{"formula": "Ag", "sg": "Fm-3m", "xc": "rMS-RPBEl", "density of states within about 0.2 eV of the Fermi level [states/eV per atom]": 0.264, "mean Fermi velocity [10⁵ m/s]": 14.26}
{"formula": "Pb3P2Se6", "sg": "No. 147", "xc": "r²SCAN", "volume [Å³ per atom]": 28.9}
{"formula": "DyCu2Pb2", "sg": "No. 139", "xc": "PET-OMat-S (machine-learned potential)", "lowest optical phonon at the zone centre (negative if imaginary) [cm⁻¹]": -52.35}
{"formula": "LiCd2GaSe3S", "sg": "Cm", "case": "Cm order with 67% unlike pairs", "xc": "HSE", "computed band gap [eV]": 2.46}
{"formula": "Cs3RbOBr2", "sg": "No. 71", "xc": "MACE-MPA-0 (machine-learned potential)", "volume [Å³ per atom]": 42.4}
{"formula": "PtCo4Ni", "sg": "No. 156", "xc": "MACE-MPA-0 (machine-learned potential)", "shear modulus (Hill average) [GPa]": 93.52, "Young's modulus (Hill average) [GPa]": 243.7, "elastic constant C11 [GPa]": 358.8, "elastic constant C12 [GPa]": 153.7, "elastic constant C13 [GPa]": 117.5, "elastic constant C33 [GPa]": 362.6}
{"formula": "Ag2TeCl6", "sg": "No. 148", "case": "+1% biaxial strain in the (11-20) plane", "xc": "PET-OMAD-S+D3(BJ) (machine-learned potential)", "energy relative to the unstrained cell [meV/atom]": 0.459, "mean in-plane stress, positive in tension [GPa]": 0.311}
{"formula": "Pd3Fe7", "sg": "C2/m", "case": "no spin", "xc": "DFT-LDA", "density of states within about 0.4 eV of the Fermi level [states/eV per atom]": 1.903}
{"formula": "Pt5Ni3", "sg": "No. 119", "xc": "r²SCAN-L", "remark": "doubtful: it includes the strain energy of another functional's geometry", "energy of formation [eV per atom]": -0.04}
{"formula": "Y3MnAl3Ga2", "sg": "No. 189", "xc": "r²SCAN", "density [g/cm³]": 4.965, "mean distance to the nearest neighbour [Å]": 2.792, "lattice constant a [Å]": 6.979, "lattice constant c [Å]": 4.298, "mean distance from the Ga site to its 9 nearest neighbours [Å]": 2.905}
{"formula": "Zn3PbTe4", "sg": "No. 215", "xc": "GGA-PBEsol", "energy of formation [eV per atom]": -0.23}
{"formula": "TiSb3P", "sg": "Pm", "xc": "DFT-LDA", "computed band gap [eV]": 0.00}
{"formula": "TaNb2VN4", "sg": "No. 25", "case": "+3% biaxial strain in the (001) plane", "xc": "r²SCAN", "energy relative to the unstrained cell [meV/atom]": 41.62, "mean in-plane stress, positive in tension [GPa]": 20.92}
{"formula": "ordered Zr2ZnIn0.25Ga0.75", "sg": "No. 71", "xc": "r²SCAN", "longest distance from Zr to its first shell of neighbours [Å]": 3.171}
{"formula": "mercurous bromide (HgBr)", "sg": "No. 139", "xc": "GW (G₀W₀@HSE06)", "computed smallest direct gap [eV]": 4.420}
{"formula": "BaBiSeS", "sg": "No. 160", "xc": "HSE", "computed band gap [eV]": 0.00}